Formula	Symmetry	Case	Functional	Result	measured
ordered HfS$_{0.2}$Se$_{1.8}$	Cm	-	r2SCAN+D3(BJ)	average nearest-neighbor distance around Hf (CN = 6) 2.649 Å	-
tungsten hemiboride	I4/mcm	-	DFT (r2SCAN)	cell length a 5.559 Å; lattice parameter c 4.761 Å	a = 5.567, c = 4.744 Å (CuAl2 type, X-ray powder diffraction)
Mn$_2$HfZr$_2$S$_8$	C2/m	-	DFT (r2SCAN)	maximum local spin moment 4.379 μ_B; energy of mixing ΔE$_{mix}$ (reference states: Mn$_2$Zr$_3$S$_8$ and Mn$_2$Hf$_3$S$_8$, both in space group C2/m) -2.194 meV per atom	-
ordered Cs$_{0.25}$Li$_{0.75}$Ta$_{0.25}$Nb$_{0.75}$S$_3$	R$\bar{3}$	-	MACE-MPA-0 (machine-learned potential)	incompressibility 58 GPa	-
Ag3Te	C2/m	neutral Ag vacancy (site 2 of 3), 32-atom cell, Te-rich	DFT (PBEsol)	formation enthalpy -0.12 eV	-
PdAu	Pmma	(100) slab, 11.7 Å film	DFT (r2SCAN)	theoretical band gap 0.00 eV	-
zinc tin trioxide	R3m	-	rev-vdW-DF2	ΔH$_f$ -1.55 eV atom⁻¹	-
ordered WSi$_{1.5}$Ge$_{0.5}$	Amm2	(010) slab, 6.9 Å film	MACE-MPA-0 (machine-learned potential)	γ$_{surf}$ 1.74 J/m²	-